Computed values

crystal  space group  method  formation energy [eV/atom]
Be<sub>8</sub>Fe<sub>4</sub>Sc  No. 139  r2SCAN meta-GGA  -0.2